Formula  Symmetry  Case  Functional  Remark  Highest phonon wavenumber at q = 0 (without LO–TO splitting) [cm-1]
orthorhombic NbTaAs2O10  No. 38  on the lattice of TaNbV2O10  PBEsol  without LO-TO splitting  950